Simulation summary

| crystal | space group | system | method | formation energy [eV per atom] |
|---|---|---|---|---|
| NaYS2 | R-3m | - | DFT-r2SCAN | -2.15 |
| Ge₃MnTh | I4mm | - | DFT-r2SCAN | -0.39 |
| CrB-type tantalum monoboride | - | - | DFT-PBE | -0.82 |
| AsO₃Tl | Pbcm | - | r2SCAN+rVV10 | -1.24 |
| AcAg₂Lu | Fm3̄m | - | DFT-r2SCAN | -0.20 |
| Ge₂LaPt | Immm | - | DFT-r2SCAN | -0.99 |
| Ba2IrTaO6 | Fm-3m | - | DFT-r2SCAN | -2.67 |
| Gd3Ni | Pnma | - | DFT-r2SCAN | -0.16 |
| DyOs2AlC | Cmcm | - | DFT-r2SCAN | -0.42 |
| KP₃Si₃ | Cmc2₁ | spin-restricted | r2SCAN+rVV10 | -0.36 |
| BaNi₂Pr | Pmmn | spin-restricted | DFT-r2SCAN | -0.08 |
| O₃Sb₂Sr₃ | P6₃ | - | DFT-r2SCAN | -2.09 |
| actinium oxyiodide | P4/nmm | - | r2SCAN+rVV10 | -3.11 |
| RhGeTe | Pbca | - | r2SCAN+rVV10 | -0.54 |
| H₂NaO₄V | Pbcn | - | DFT-r2SCAN | -1.89 |
| Au₃PS₄ | Pmn2₁ | - | DFT-PBE | -0.03 |